Calculated properties

Q: What does HSE06 give for Si substituting for Al in InGaAlSb3 (P3m1) (1 in 4) (remark: doubtful)?
A: The cell spin magnetic moment is 0.000 μB and the largest single-site spin moment (m_max) is 0.000 μB.

Q: What does PBE give for a V_Zn^0 center in trigonal CdZnS2 (#156) (36-atom simulation cell) (remark: doubtful: the moment doesn't fit the electron count, so bands are partly filled on this k-mesh)?
A: The cell spin magnetic moment is 0.887 μB and the largest single-site spin moment (m_max) is 0.114 μB.

Task: estimate the PBE0 result for a Li_i^0 center in wurtzite ZnS (#186) (36-atom simulation cell).
Answer: cell spin magnetic moment 0.999 μB and largest single-site spin moment (m_max) 0.018 μB

Task: estimate the HSE03 result for a Br_S center in a sheet of GeS (on 1 of 16 sublattice sites) (remark: doubtful).
Answer: cell spin magnetic moment 1 μB

Task: estimate the LDA result for Pb substituting for Ga in In3GaO6 (R3) (1 in 4) (remark: doubtful).
Answer: cell spin magnetic moment 0.401 μB and largest single-site spin moment (m_max) 0.076 μB

Q: What does vdW-DF2 give for V substituting for Sn in SnZrS2Se2 (P3m1) (1 in 4)?
A: The cell spin magnetic moment is 1 μB and the largest single-site spin moment (m_max) is 1.008 μB.

Task: estimate the r2SCAN result for a Hf_Sc center in monoclinic YScTa2O8 (#3) (on 1 of 4 sublattice sites).
Answer: cell spin magnetic moment 1 μB and largest single-site spin moment (m_max) 0.078 μB

Q: What does PBEsol give for Sn substituting for As (site 2 of 5) in In4Ga2PAs5 (P3m1) (1 in 15) (remark: doubtful)?
A: The cell spin magnetic moment is 0.097 μB and the largest single-site spin moment (m_max) is 0.018 μB.